{"formula": "Ru", "sg": "P63/mmc", "case": "C-P pair (interstitial C and P on Ru's site), 96-site supercell, 1.74 Å apart, sharing no host neighbours, C beside 4 Ru", "xc": "r2SCAN", "remark": "not checked against measurements; the interaction reaches far, so further shells and periodic images may matter", "Eb (positive if bound) [eV]": 0.390}
{"formula": "one Cs atom on an ideal, vacancy-free GaSe ML membrane (freestanding)", "xc": "rev-vdW-DF2 on r2SCAN+rVV10 geometries", "remark": "the same calculation in r2SCAN+rVV10 missed its lab check", "binding energy at the most stable site, relative to the free atom (positive = bound) [eV]": 1.45}
{"formula": "one In atom on free-standing monolayer 1T-SnS2 with two S vacancies, one in each face and as close as they can be", "xc": "rev-vdW-DF2 on r2SCAN+rVV10 geometries", "remark": "the same calculation in r2SCAN+rVV10 missed its lab check; a lower state that displaces an atom of the sheet isn't counted", "binding energy at the most stable site, relative to the free atom (positive = bound) [eV]": 2.35, "energy of the most strongly bound site measured from the adatom state on the pristine sheet [eV]": 0.05}
{"formula": "one Zr atom on suspended single-layer h-BN with a 21.8° tilt GB made of 5-7 rings, N-N bonded", "xc": "r2SCAN+rVV10", "remark": "this method missed its lab check", "binding energy at the most stable site, relative to the free atom (positive = bound) [eV]": 4.10, "ΔE at the most stable site vs. bulk Zr [eV]": 1.85, "energy of the most strongly bound site measured from the adatom state on the pristine sheet [eV]": -3.09}